{"compound": "hydroxylated wurtzite ZnO(0001), with 5.6 bridging OH per nm²", "system": "recoil ejection of OH from the surface, individual trajectory after a 4.499 eV surface-normal kick toward the vacuum on OH as a whole, linked to the slab by 3 O–Zn bonds, its O located 0.96 Å below the uppermost atom, 1.08 nm² cell at 0 K", "method": "r2SCAN molecular dynamics", "peak force opposing OH ejection [eV/Å]": 2.18, "OH rise at max. force [Å]": 0.63, "polar ejection angle θ of OH at the moment of escape [degrees]": 2, "parallel kinetic energy E_∥ of OH on clearing the surface [eV]": 0.00, "internal (rotational + vibrational) kinetic energy of the ejected OH as it comes clear [eV]": 0.06, "total kinetic energy of the slab atoms at the moment the OH comes clear [eV]": 0.44}